DFT results

According to harmonic transition-state theory on RPBE//rev-vdW-DF2, the decomposition of adsorbed Al(CH3CH(CH2)CH3)Br2 to adsorbed AlBr2 and CH3CH(CH2)CH3 on aluminum-terminated Al3Ta(110) has a log10 kf(200 °C) in s⁻¹ of 7.2, a log10 kf(300 °C) in s⁻¹ of 8.1, a log10 kf(400 °C) in s⁻¹ of 8.8, a lg(k_rev/s⁻¹) at 300 °C, site-normalised, unit coverages of 10.2 and a log10 of the reactive sticking coefficient at 300 °C of -2.0.
According to harmonic transition-state theory on optB88-vdW//rev-vdW-DF2, breakdown of IrCl(CO)2 already adsorbed on Al/Ir-terminated IrAl(110) into IrCl(CO)* and CO* (remark: the same calculation in rev-vdW-DF2 missed its lab check on barriers; the barrier may be too low, as DFT didn't follow the whole path) has a log10 kf(200 °C) in s⁻¹ of 11.3, a log10 kf(300 °C) in s⁻¹ of 11.5, a log10 kf(400 °C) in s⁻¹ of 11.7 and a lg(k_rev/s⁻¹) at 300 °C, site-normalised, unit coverages of 4.9.
At the harmonic transition-state theory on r2SCAN+rVV10//rev-vdW-DF2 level, the B-transfer step from adsorbed BNB to the Ir(111) surface, BNB* → BN* + B* (remark: the same calculation in rev-vdW-DF2 missed its lab check on barriers) shows a log10 kf(200 °C) in s⁻¹ of -4.2, a log10 kf(300 °C) in s⁻¹ of -1.2, a log10 kf(400 °C) in s⁻¹ of 1.0 and a lg(k_rev/s⁻¹) at 300 °C, site-normalised, unit coverages of 5.9.
At the harmonic transition-state theory on RPBE//rev-vdW-DF2 level, CHCHCHCHC* dissociation to CCHCHCHC* + H* on the (110) face of the γ phase of TiAl, Al-terminated shows a log10 kf(200 °C) in s⁻¹ of 10.1, a log10 kf(300 °C) in s⁻¹ of 10.7, a log10 kf(400 °C) in s⁻¹ of 11.0 and a lg(k_rev/s⁻¹) at 300 °C, site-normalised, unit coverages of 6.0.
According to harmonic transition-state theory on rev-vdW-DF2, the H-transfer step from adsorbed CH3CH2CH2C to the Co(0001) surface, CH3CH2CH2C* → CH3CH2CHC* + H* (remark: this method missed its lab check on barriers) has a log10 kf(200 °C) in s⁻¹ of 8.5, a log10 kf(300 °C) in s⁻¹ of 9.3, a log10 kf(400 °C) in s⁻¹ of 9.8 and a lg(k_rev/s⁻¹) at 300 °C, site-normalised, unit coverages of 8.2.
At the harmonic transition-state theory on r2SCAN+rVV10//rev-vdW-DF2 level, *BHN(C(CH3)(NCH3))(CH3) → *Me-amd + *BH over Rh(111) (Me-amd: N,N'-dimethylacetamidinate) (remark: the same calculation in rev-vdW-DF2 missed its lab check on barriers; only an estimate, as no saddle converged; the slab's lower magnetic state isn't used) shows a log10 kf(200 °C) in s⁻¹ of 4.7, a log10 kf(300 °C) in s⁻¹ of 6.4, a log10 kf(400 °C) in s⁻¹ of 7.6 and a lg(k_rev/s⁻¹) at 300 °C, site-normalised, unit coverages of 8.4.
According to harmonic transition-state theory on r2SCAN+rVV10//rev-vdW-DF2, Ti(NH2)* dissociation to Ti* + NH2* over N/Ti-terminated TiN(100) (remark: the same calculation in rev-vdW-DF2 missed its lab check on barriers) has a log10 kf(200 °C) in s⁻¹ of -7.0, a log10 kf(300 °C) in s⁻¹ of -3.6, a log10 kf(400 °C) in s⁻¹ of -1.2 and a lg(k_rev/s⁻¹) at 300 °C, site-normalised, unit coverages of 10.5.
According to harmonic transition-state theory on r2SCAN+rVV10//rev-vdW-DF2, the reaction of adsorbed NH2 with adsorbed O to form adsorbed NH and adsorbed OH on the Si-terminated (111) facet of CoSi2 (remark: the same calculation in rev-vdW-DF2 missed its lab check on barriers; a lower minimum lies just before the saddle) has a log10 of the forward rate coefficient in s⁻¹ per surface site at 200 °C, for unit coverages of the reactants of 6.0, a log10 of the forward rate coefficient in s⁻¹ per surface site at 300 °C, for unit coverages of the reactants of 7.5 and a log10 of the forward rate coefficient in s⁻¹ per surface site at 400 °C, for unit coverages of the reactants of 8.6.
At the harmonic transition-state theory on RPBE//rev-vdW-DF2 level, the surface reaction CH2CHC(O)CCHC* + O* ⟶ CHCHC(O)CCHC* + OH* on the Mo(110) slab shows a log10 of the forward rate coefficient in s⁻¹ per surface site at 200 °C, for unit coverages of the reactants of -1.5, a log10 of the forward rate coefficient in s⁻¹ per surface site at 300 °C, for unit coverages of the reactants of 1.1, a log10 of the forward rate coefficient in s⁻¹ per surface site at 400 °C, for unit coverages of the reactants of 2.9 and a lg(k_rev/s⁻¹) at 300 °C, site-normalised, unit coverages of 6.6.
At the harmonic transition-state theory on RPBE//rev-vdW-DF2 level, the reaction dmap* → CH3N(CH2)CH2CH(CH3)O* + H* on Ni(111) (dmap: 1-dimethylamino-2-propoxide) shows a log10 kf(200 °C) in s⁻¹ of 2.9, a log10 kf(300 °C) in s⁻¹ of 4.6, a log10 kf(400 °C) in s⁻¹ of 5.9 and a lg(k_rev/s⁻¹) at 300 °C, site-normalised, unit coverages of 6.1.
According to harmonic transition-state theory on RPBE//rev-vdW-DF2, SiClCH3* → SiCH3* + Cl* on C49 TiSi2(021) (Si-terminated, a < c < b setting) has a log10 kf(200 °C) in s⁻¹ of 9.6, a log10 kf(300 °C) in s⁻¹ of 10.1, a log10 kf(400 °C) in s⁻¹ of 10.5 and a lg(k_rev/s⁻¹) at 300 °C, site-normalised, unit coverages of 5.8.
According to harmonic transition-state theory on rev-vdW-DF2, the reaction NiCl2* + SiH3* → NiCl* + SiH3Cl* on Ni-terminated δ-Ni2Si(100) (axes b < a < c) (remark: this method missed its lab check on barriers; further bonds break past the saddle) has a log10 of the forward rate coefficient in s⁻¹ per surface site at 200 °C, for unit coverages of the reactants of 1.6, a log10 of the forward rate coefficient in s⁻¹ per surface site at 300 °C, for unit coverages of the reactants of 3.7, a log10 of the forward rate coefficient in s⁻¹ per surface site at 400 °C, for unit coverages of the reactants of 5.1 and a lg(k_rev/s⁻¹) at 300 °C, site-normalised, unit coverages of 6.9.
According to harmonic transition-state theory on rev-vdW-DF2, the reaction Ru(CH3C(CH)CHC(CH2)CH3)(EtCp)* → Ru(EtCp)* + CH3C(CH)CHC(CH2)CH3* on Ru(10-15) (remark: this method missed its lab check on barriers; no saddle, as the path falls straight to the products) has a log10 kf(200 °C) in s⁻¹ of 2.2, a log10 kf(300 °C) in s⁻¹ of 4.0, a log10 kf(400 °C) in s⁻¹ of 5.3 and a lg(k_rev/s⁻¹) at 300 °C, site-normalised, unit coverages of -1.7.
At the harmonic transition-state theory on rev-vdW-DF2 level, the SiHI2* → SiHI* + I* step on the Si-terminated PtSi(011) slab (axes b < a < c) (remark: this method missed its lab check on barriers; the saddle has no imaginary mode on a rigid slab) shows a log10 kf(200 °C) in s⁻¹ of 10.9, a log10 kf(300 °C) in s⁻¹ of 11.2, a log10 kf(400 °C) in s⁻¹ of 11.4 and a lg(k_rev/s⁻¹) at 300 °C, site-normalised, unit coverages of 7.4.
At the harmonic transition-state theory on rev-vdW-DF2 level, the reaction SiF3I* → SiF2I* + F* on Co/Si-terminated CoSi(100) (remark: this method missed its lab check on barriers; the path may rise further; only an estimate, as no saddle converged) shows a log10 kf(200 °C) in s⁻¹ of 4.9, a log10 kf(300 °C) in s⁻¹ of 6.2, a log10 kf(400 °C) in s⁻¹ of 7.1, a lg(k_rev/s⁻¹) at 300 °C, site-normalised, unit coverages of -2.2 and a log10 of the reactive sticking coefficient at 300 °C of -4.0.
At the harmonic transition-state theory on RPBE//rev-vdW-DF2 level, the reaction Ni(iPr-amd)2* → Ni(CH3CH(CH2)NC(CH3)NCH(CH3)CH3)(iPr-amd)* + H* on Al/Ni-terminated NiAl(110) precovered with 8.5 H per nm² (1.64 nm² cell, iPr-amd: N,N'-diisopropylacetamidinate) (remark: may be too fast, as any rise to the separated fragments isn't counted; the reactant is unbound in this method, so this means little) shows a log10 kf(200 °C) in s⁻¹ of 2.3, a log10 kf(300 °C) in s⁻¹ of 4.3 and a log10 kf(400 °C) in s⁻¹ of 5.8.
At the harmonic transition-state theory on r2SCAN+rVV10//rev-vdW-DF2 level, the splitting of surface-bound CH3NH2 into surface-bound CH3NH and one hydrogen adatom on the (001) face of beta-Mo2N terminated by molybdenum and nitrogen (remark: the same calculation in rev-vdW-DF2 missed its lab check on barriers) shows a log10 kf(200 °C) in s⁻¹ of 3.7, a log10 kf(300 °C) in s⁻¹ of 5.3, a log10 kf(400 °C) in s⁻¹ of 6.5, a lg(k_rev/s⁻¹) at 300 °C, site-normalised, unit coverages of 1.9 and a log10 of the reactive sticking coefficient at 300 °C of 0.0.
According to harmonic transition-state theory on RPBE//rev-vdW-DF2, the reaction SiHCl* → SiCl* + H* on Ni/Si-terminated NiSi(010) (axes b < a < c) (remark: the saddle has no imaginary mode on a rigid slab) has a log10 kf(200 °C) in s⁻¹ of 9.8, a log10 kf(300 °C) in s⁻¹ of 10.3, a log10 kf(400 °C) in s⁻¹ of 10.7 and a lg(k_rev/s⁻¹) at 300 °C, site-normalised, unit coverages of 7.5.
At the harmonic transition-state theory on optB88-vdW//rev-vdW-DF2 level, the dissociation of adsorbed CH3C(CH)OH into adsorbed CH3C(CH)O and H on the Al/Co-terminated CoAl(110) surface (remark: the same calculation in rev-vdW-DF2 missed its lab check on barriers) shows a log10 kf(200 °C) in s⁻¹ of 10.0, a log10 kf(300 °C) in s⁻¹ of 10.6, a log10 kf(400 °C) in s⁻¹ of 11.0 and a lg(k_rev/s⁻¹) at 300 °C, site-normalised, unit coverages of 2.3.
According to harmonic transition-state theory on r2SCAN+rVV10//rev-vdW-DF2, the reaction H2* → 2 H* on Si-terminated tetragonal MoSi2(112) precovered with 3.2 CH per nm² (1.24 nm² surface supercell) (remark: the same calculation in rev-vdW-DF2 missed its lab check on clean surfaces' barriers; the surface itself rearranges) has a log10 kf(200 °C) in s⁻¹ of 5.1, a log10 kf(300 °C) in s⁻¹ of 6.0, a log10 kf(400 °C) in s⁻¹ of 6.6, a lg(k_rev/s⁻¹) at 300 °C, site-normalised, unit coverages of -4.2 and a log10 γ (reaction probability per gas-phase collision with the surface, no blocking by the layer, 300 °C) of -5.9.
At the harmonic transition-state theory on rev-vdW-DF2 level, CH3CH* dissociation to CH3* + CH* over the Ru/Si-terminated CsCl-type RuSi(110) slab (remark: this method missed its lab check on barriers) shows a log10 kf(200 °C) in s⁻¹ of 1.2, a log10 kf(300 °C) in s⁻¹ of 3.3, a log10 kf(400 °C) in s⁻¹ of 4.7 and a lg(k_rev/s⁻¹) at 300 °C, site-normalised, unit coverages of 4.9.
At the harmonic transition-state theory on RPBE//rev-vdW-DF2 level, HCl_ads + O_ads -> OH_ads + Cl_ads on Al3Sc(111) (mixed Al/Sc-terminated) shows a log10 of the forward rate coefficient in s⁻¹ per surface site at 200 °C, for unit coverages of the reactants of 9.8, a log10 of the forward rate coefficient in s⁻¹ per surface site at 300 °C, for unit coverages of the reactants of 10.1, a log10 of the forward rate coefficient in s⁻¹ per surface site at 400 °C, for unit coverages of the reactants of 10.2 and a lg(k_rev/s⁻¹) at 300 °C, site-normalised, unit coverages of 7.0.
At the harmonic transition-state theory on rev-vdW-DF2 level, the reaction Hf(N(CH3)2)2(NH)* → Hf(N(CH3)2)2* + NH* on Hf/N-terminated HfN(100) (remark: this method missed its lab check on barriers; the program warned about an electronic state) shows a log10 kf(200 °C) in s⁻¹ of -8.2, a log10 kf(300 °C) in s⁻¹ of -4.5, a log10 kf(400 °C) in s⁻¹ of -1.8 and a lg(k_rev/s⁻¹) at 300 °C, site-normalised, unit coverages of 8.2.
According to harmonic transition-state theory on optB88-vdW//rev-vdW-DF2, the SiHCH2CHCH2* → SiCH2CHCH2* + H* step on the Si-terminated IrSi(011) slab (axes b < a < c) (remark: the same calculation in rev-vdW-DF2 missed its lab check on barriers) has a log10 kf(200 °C) in s⁻¹ of 9.2, a log10 kf(300 °C) in s⁻¹ of 9.9, a log10 kf(400 °C) in s⁻¹ of 10.4 and a lg(k_rev/s⁻¹) at 300 °C, site-normalised, unit coverages of 8.8.
At the harmonic transition-state theory on optB88-vdW//rev-vdW-DF2 level, the H-transfer step from adsorbed CH3N(CH)NH to the Pt(111) surface, CH3N(CH)NH* → CH3N(CH)N* + H* (remark: the same calculation in rev-vdW-DF2 missed its lab check on barriers) shows a log10 kf(200 °C) in s⁻¹ of 5.3, a log10 kf(300 °C) in s⁻¹ of 6.7, a log10 kf(400 °C) in s⁻¹ of 7.7 and a lg(k_rev/s⁻¹) at 300 °C, site-normalised, unit coverages of 7.3.
According to harmonic transition-state theory on r2SCAN+rVV10//rev-vdW-DF2, *CH3CH(CH3)O → *CH3C(CH3)O + *H on Al3Ti(110) (Al-terminated) (remark: the same calculation in rev-vdW-DF2 missed its lab check on barriers) has a log10 kf(200 °C) in s⁻¹ of -2.9, a log10 kf(300 °C) in s⁻¹ of 0.0, a log10 kf(400 °C) in s⁻¹ of 2.0 and a lg(k_rev/s⁻¹) at 300 °C, site-normalised, unit coverages of 8.6.
According to harmonic transition-state theory on r2SCAN+rVV10//rev-vdW-DF2, the surface reaction CH3CHNCH3* → CH3CNCH3* + H* on the Si-terminated MnP-type RhSi(011) surface (axes b < a < c) (remark: the same calculation in rev-vdW-DF2 missed its lab check on barriers) has a log10 kf(200 °C) in s⁻¹ of 5.6, a log10 kf(300 °C) in s⁻¹ of 6.8, a log10 kf(400 °C) in s⁻¹ of 7.5, a lg(k_rev/s⁻¹) at 300 °C, site-normalised, unit coverages of 5.9 and a log10 of the reactive sticking coefficient at 300 °C of 0.0.
At the harmonic transition-state theory on RPBE//rev-vdW-DF2 level, the reaction Al(CH3CH(CH2)CH3)3I* + Cu* → Al(CH3CH(CH2)CH3)2I* + Cu(CH3CH(CH2)CH3)* on Al-terminated θ-CuAl2(001) (remark: the surface itself rearranges; the saddle is only one stage's, and another may be higher; DFT didn't follow the whole path; the saddle is mainly another motion than the bond's breaking) shows a log10 of the forward rate coefficient in s⁻¹ per surface site at 200 °C, for unit coverages of the reactants of 8.7, a log10 of the forward rate coefficient in s⁻¹ per surface site at 300 °C, for unit coverages of the reactants of 9.4 and a log10 of the forward rate coefficient in s⁻¹ per surface site at 400 °C, for unit coverages of the reactants of 10.0.
According to harmonic transition-state theory on RPBE//rev-vdW-DF2, *CH3OH → *CH3O + *H on RuAl(100) (Al-terminated) has a log10 kf(200 °C) in s⁻¹ of 9.8, a log10 kf(300 °C) in s⁻¹ of 10.3, a log10 kf(400 °C) in s⁻¹ of 10.7, a lg(k_rev/s⁻¹) at 300 °C, site-normalised, unit coverages of 1.8 and a log10 of the reactive sticking coefficient at 300 °C of -3.7.
According to harmonic transition-state theory on optB88-vdW//rev-vdW-DF2, dissociation of surface-bound cyclo[CH(SiH3)CHCHCHCH] into cyclo[CH(SiH2)CHCHCHCH]* and H* on Mo3Si(110) terminated by Si (remark: the same calculation in rev-vdW-DF2 missed its lab check on barriers) has a log10 kf(200 °C) in s⁻¹ of 11.3, a log10 kf(300 °C) in s⁻¹ of 11.7, a log10 kf(400 °C) in s⁻¹ of 12.0 and a log10 of the reactive sticking coefficient at 300 °C of 0.0.